Simulation summary

| Formula | Symmetry | Case | Functional | Length of lattice vector a [Å] | Unit-cell parameter b [Å] | c lattice constant [Å] | Theoretical density [g/cm3] | Average distance from each atom to its closest neighbor [Å] | d$_{min}$(Al–first shell) [Å] |
|---|---|---|---|---|---|---|---|---|---|
| Cu$_{3}$In$_{2}$AlO$_{6}$ | C2/m | +2% (001) biaxial strain | PBEsol | 11.78 | 3.199 | 9.183 | 5.944 | 1.910 | 1.904 |